DFT results

Task: estimate the DFT-PBEsol result for a scandium dopant on a nickel site (ScNi) in L12 PtNi3 (#221) (1 in 24).
Answer: unit-cell edge length a 3.622 Å, average distance from the impurity site to the 12 nearest atoms 2.617 Å and lattice volume change on a per-atom basis 1.801 %

Task: estimate the DFT-r2SCAN result for RuFeP4 (#10).
Answer: unit-cell edge length a 5.023 Å, lattice parameter b 2.820 Å and c-axis lattice parameter 5.772 Å

Q: What does DFT-r2SCAN give for a silicon dopant on an oxygen site (SiO) in tetragonal barium dioxide (1 in 16)?
A: The unit-cell edge length a is 3.878 Å, the c-axis lattice parameter is 7.087 Å, the d_avg (doped site to nearest atom) is 1.654 Å and the lattice volume change on a per-atom basis is 7.059 %.

Q: What does DFT-r2SCAN give for a fluorine dopant on a nitrogen site (FN) (site 3 of 3) in Ti5NbC3N3 (#156) (1 in 12)?
A: The unit-cell edge length a is 3.051 Å, the c-axis lattice parameter is 15.03 Å, the average distance from the impurity site to the 6 nearest atoms is 2.303 Å and the lattice volume change on a per-atom basis is 0.846 %.

Task: estimate the DFT-r2SCAN result for Ti5WGe2Si2 (Cmmm).
Answer: unit-cell edge length a 3.564 Å, lattice parameter b 4.351 Å, c-axis lattice parameter 19.72 Å, calculated density 6.786 g/cm³, average nearest-neighbour interatomic distance 2.626 Å and shortest nearest-neighbor distance 2.582 Å

Task: estimate the DFT-r2SCAN result for a nickel dopant on a mercury site (NiHg) in stannite Cu2HgSnTe4 (1 in 4).
Answer: unit-cell edge length a 6.185 Å, c-axis lattice parameter 12.31 Å and average distance from the impurity site to the 4 nearest atoms 2.498 Å

Q: What does DFT-r2SCAN give for Al8P7As (#6)?
A: The unit-cell edge length a is 6.739 Å, the lattice parameter b is 3.893 Å and the c-axis lattice parameter is 12.90 Å.

Q: What does DFT-r2SCAN give for ScCd3InO6 (#160)?
A: The unit-cell edge length a is 3.497 Å and the c-axis lattice parameter is 45.58 Å.